Calculated properties

## Ca2Cu3O5 [Cmmm, #65]
DFT-r2SCAN results
largest atomic moment: 0.51 μB
magnetisation: 0.00 T
lead of parallel spins over the best other order: -78 meV per magnetic atom